Simulation summary

- the reaction CH3CHCH2* → CH3CHCH* + H* on Si-terminated Mo5Si3(110): harmonic transition-state theory on r2SCAN+rVV10//rev-vdW-DF2 (remark: the same calculation in rev-vdW-DF2 missed its lab check on barriers) log10(k1/s⁻¹), forward step, T = 200 °C 5.9, log10(k1/s⁻¹), forward step, T = 300 °C 7.1, log10(k1/s⁻¹), forward step, T = 400 °C 7.9, log10 of the reverse rate constant in s⁻¹ at 300 °C, per site at unit coverages 7.2, log10 of the reactive uptake coefficient per gas-surface collision at T = 300 °C 0.0
- amorphous oxide with a metal composition of In:Ga:Zn = 2:1:3, Zn atom (with a share of the trapped electrons; neighbours O at 2.01, 2.05 and 2.17 Å; nearest metal In at 2.77 Å; 4.71 Å from the defect) at interstitial H (charge -1; as a hydroxyl; nearest metals Zn at 2.2 Å, In at 2.4 Å, In at 2.6 Å, Zn at 2.7 Å and Zn at 2.8 Å): LAK ΔSCF on r2SCAN geometries (remark: not checked against measurements; a learned potential made the glass; it may ionize in a larger cell; metals trap two of the electrons, and in HSE06 such forms are almost never as stable as charge +1; without the cell's charged background, about 0.2 eV higher per unit of positive charge) Zn 2p core-level shift (CLS) from the mean Zn binding energy in the pristine film -0.43 eV
- SiClF(a) → SiCl(a) + F(a) on CoSi2(110)-Co/Si: rev-vdW-DF2 (remark: not checked against measurements) reaction energy with each species adsorbed separately -0.24 eV
- amorphous In-Zn oxide (In:Zn = 5:1), In atom (bonded to 6 O; 3.63 Å from the defect) at an O vacancy holding one H (charge +1; as H on metal; the missing O was bonded to 3 In; nearest metals In at 2.1 Å, In at 2.3 Å, In at 2.4 Å, Zn at 3.1 Å and In at 3.8 Å): HSE06 on r2SCAN geometries (remark: such values missed their lab check, which had only other elements; a learned potential made the glass) ¹¹⁵In quadrupole coupling C_Q (eQV_zz/h) 333 MHz
- cadmium(II) telluride (space group F-43m), Al_Cd at the perfect screw dislocation, Burgers vector 1/2⟨110⟩, line along ⟨110⟩, core structure: shuffle set, in the middle of a six-membered ring, one defect per 18.5 Å of line: r2SCAN meta-GGA (remark: this method missed its lab check in Si) defect–dislocation binding energy at EF = EV + 0.12 eV, positive for attraction 0.08 eV, defect–dislocation binding energy at EF = EV + 1.07 eV, positive for attraction 0.08 eV
- unsupported 6-cation-layer (111) slab cleaved from ferroelectric o-Hf0.5Zr0.5O2 (Pca21), polar axis c, Hf and Zr in alternate planes, with 1 × (OH⁻ added on the positive face and H⁺ added on the negative face), doped with 1 Ge for Hf per 45 Å² cell, dopants in the middle layers: r2SCAN on r2SCAN+rVV10 geometries (remark: not checked against measurements; sensitive to the arrangement of H; its sign can depend on which middle layer the dopants took) doping-induced shift of the vacuum level at the positive polar face relative to that at the negative polar face 0.27 eV
- the intermediate in the aqueous cleavage of the Si-H bond of Si(SiH3)3-H (a cluster model of silicon) by HF2⁻, 1 further explicit water, etchant at 1 mol/L, associative path; at this point: adduct: ωB97M-V/SMD//B3LYP-D4 WBI of the Si–H bond to the leaving group 0.91, central Si atomic charge (IAO) 0.33 e, IAO atomic charge on the departing H atom -0.14 e, WBI of the newly formed Si–F bond 0.25
- AlBrCl2 on the Al-terminated (110) surface of D0₂₃ ZrAl3: optB88-vdW//rev-vdW-DF2 (remark: the same calculation in rev-vdW-DF2 missed its lab check on binding energies) free energy of adsorption with harmonic vibrational contributions at 200 °C and 10 Pa -0.92 eV, free energy of adsorption with harmonic vibrational contributions at 300 °C and 10 Pa -0.66 eV, free energy of adsorption with harmonic vibrational contributions at 400 °C and 10 Pa -0.40 eV
- 3C-carborundum, silicon-site gold, N↑ − N↓ equivalent to 3 μB at q = 0 and 2 μB at q = -1: HSE06 + one-dimensional multiphonon theory (remark: the spin is unsure; other routes probably dominate; such values missed their lab check badly, and real capture can be far faster) hole trapping cross-section at 300 K, direct multiphonon mechanism, trap charge -1 before capture 1.6e-23 cm², hole trapping cross-section at 150 K, direct multiphonon mechanism, trap charge -1 before capture 8.4e-24 cm², hole trapping cross-section at 450 K, direct multiphonon mechanism, trap charge -1 before capture 5.5e-23 cm², nonradiative hole capture coefficient at 300 K, direct multiphonon emission, for a centre initially in charge state -1 1.5e-16 cm³/s, thermal activation energy of σp near 300 K, hole capture by the defect in charge state -1 0.06 eV
- monoclinic hafnium(IV) oxide, yttrium-hydrogen pair (Y_Hf–H_i), charge +1, spin 1/2, about C1 symmetry, nucleus: O with 3 Hf at 2.06 to 2.16 Å, 2.64 Å from the atom with the most spin: HSE06 hybrid DFT isotropic ¹⁷O hyperfine constant A_iso -14.4 MHz, ¹⁷O anisotropic HFCC A_aniso (A∥ = A_iso + 2A_aniso) -14.3 MHz, quadrupolar coupling constant χ of oxygen-17 -1.31 MHz, nuclear quadrupole coupling asymmetry η 0.81, Voronoi atomic spin population ρ 0.084 electrons, Ns↑ − Ns↓ in the atom's PAW sphere 0.002 electrons
- periclase (magnesium monoxide), magnesium-site rhenium, defect charge +2, spin magnetic moment 3 μB: r2SCAN + T-matrix (remark: not checked against measurements; the defect's scattering is probably a little low; a charged defect's resonance can depend on the cell's size; leaves out scattering by the defect's spin or reorientation) lowest resonance frequency in phonon scattering from the phase shifts, including broad resonances 4.4 THz
- the gas-phase silylation Ti(CH3)Cl3 + Si2Cl6 → Ti(SiCl3)(CH3)Cl2 + SiCl4: ωB97X-D3(BJ) bond length r(Ti–Cl) (reactant 1, reacting bond) 2.17 angstrom, Ti-Cl Mayer BO (reacting bond, reactant 1) 1.15, Hirshfeld charge of Ti in the first reactant 0.45 e, d(Si–Si) of the reacting bond in the second reactant 2.31 angstrom, Mayer bond index of the reacting Si–Si bond of the second reactant 0.90, Hirshfeld stockholder charge on the Si atom where the second reactant reacts 0.24 e
- unmodified copper (110), ordered monolayer of the amine C6H7N (R-NH2 → RNH2*, R = phenyl), molecules packed at 3.19 per nm², 2 to a cell: BEEF-vdW on rev-vdW-DF2 geometries (remark: not checked against measurements; a thicker slab binds a little more weakly) per-molecule reaction energy ΔEr (from the uncoated surface and gaseous reactant, ΔEr < 0 favorable) -0.66 eV
- Ir(111) (clean surface), Al atom (bonded to 3 N, and to Ir of the surface) of intact adsorbed Al(NMe2)3, adsorbed at a surface density of 0.98 × 10¹⁴ per cm²: PBEsol ΔSCF on r2SCAN+rVV10 geometries (remark: its lab check passed, but had no case like this; its calibration, in a metal, may not carry over) Al 2p3/2 core-level binding energy relative to EF (calibrated against one experimental peak) 72.40 eV
- the reaction Ni(cyclo[C(CHCH3)CHCHCHCH])* → Ni* + cyclo[C(CHCH3)CHCHCHCH]* on Al-terminated NiAl(100): rev-vdW-DF2 (remark: the saddle is mainly another motion than the bond's breaking) breaking Ni-C bond distance at the TS 2.25 angstrom, rigid-slab imaginary frequency at the first-order saddle point, given as a positive number 84 cm-1, total net Bader charge of the adsorbed species in the TS geometry -2.94 e, ZPE difference between transition state and initial state -0.01 eV
- excess Ag atom dissolved in methylated organosilicate (SiCOH), one –CH3 per Si, Fermi energy at midgap: r2SCAN meta-GGA (remark: not checked against measurements; the glass is a bond-switching model) thermodynamically stable charge state 1 e
- amorphous oxide with a metal composition of In:Ga:Zn = 1:3:6, O atom (neighbours Ga at 1.86 Å (which has 4 O), Ga at 1.88 Å (4 O), Zn at 1.90 Å (4 O)), non-defective cell, melt-quench realization 5: HSE06 ΔSCF on r2SCAN geometries (remark: not checked against measurements; a learned potential made the glass) O 1s core-level shift (CLS) from the mean O binding energy in the pristine film 0.69 eV
- amorphous In-Zn oxide (In:Zn = 1:3), O atom (bonded to 1 In and 3 Zn at 1.95 to 2.08 Å) (the lower in coupling of 2 such), defect-free, quenched sample 5: r2SCAN meta-GGA (remark: such values missed their lab check; a learned potential made the glass) oxygen-17 quadrupolar coupling C_Q 1.62 MHz, asymmetry parameter of the nuclear quadrupole interaction 0.59
- amorphous oxide with a metal composition of In:Ga:Zn = 1:3:2, Zn atom (neighbours O at 1.95, 1.97 and 2.01 Å; H at 1.72 Å; nearest metal Zn at 2.89 Å; 1.7 Å from the defect) at an O vacancy holding two H (charge 0; as two H on metals; the missing O was bonded to 1 Ga and 3 Zn; nearest metals Zn at 1.7 Å, Zn at 2.0 Å, Ga at 2.3 Å, Zn at 2.9 Å and Ga at 3.2 Å): r2SCAN meta-GGA (remark: such values missed their lab check; a learned potential made the glass) C_Q (e²qQ/h) of ⁶⁷Zn -12.4 MHz, asymmetry parameter of the nuclear quadrupole interaction 0.12
- luzonite Ga3AlAs4 (space group P-43m), aluminum-site lead, chemically ordered alloy: r2SCAN with HSE06 band edges (remark: spin-orbit coupling matters here, and is left out; this method missed its lab check) (+1/0) level relative to the valence band maximum 1.35 eV, (+1/0) level's depth below the conduction band minimum 0.32 eV
- dried amorphous SiO2 substrate with exposed, strained silicon sites and 1.4 × 10¹⁴ free OH groups per cm², F atom (in C4F6; bonded to C; F-C 1.36 Å; one of 4 alike) of reacted hexafluorobutadiene (inserted into a surface Si-O bond), adsorbed at a surface density of 0.69 × 10¹⁴ per cm²: PBEsol ΔSCF on r2SCAN+rVV10 geometries (remark: not checked against measurements; one small patch, and a learned potential made the glass; the surface is metastable, as it has a lower form; other products may be lower) core-level F 1s binding-energy shift (relative to F bonded to C in gaseous C4F6, a weighted mean over 6 such atoms) -1.13 eV
- clean anatase TiO2(101) surface, C atom (bonded to H, N and C; one of 2 alike) of intact adsorbed pyridine, adsorbed at a surface density of 0.86 × 10¹⁴ per cm²: PBEsol ΔSCF on r2SCAN+rVV10 geometries (remark: not checked against measurements) ΔEB(C 1s) vs. C bonded to H, N and C in gas-phase pyridine -0.07 eV
- zinc-blende gallium(III) antimonide, beryllium-gallium pair (Be_Ga–Ga_Sb), charge -1, C3v symmetry, local vibrational mode: the 2nd highest of 2 found about its light atoms: PBEsol at r2SCAN's lattice harmonic vibrational frequency (64-site supercell, single k-point) 235 cm-1
- gaseous C6H5Cl, name: chlorobenzene: G0W0@ωB97X-D3(BJ)//ωB97X-D3(BJ) (remark: not checked against measurements) electron binding energy of occupied level 12, numbered downward from the highest with degenerate levels taken together 20.2 eV, electron binding energy of occupied level 13, numbered downward from the highest with degenerate levels taken together 23.2 eV, electron binding energy of occupied level 14, numbered downward from the highest with degenerate levels taken together 24.0 eV, electron binding energy of occupied level 15, numbered downward from the highest with degenerate levels taken together 25.8 eV, electron binding energy of occupied level 16, numbered downward from the highest with degenerate levels taken together 27.5 eV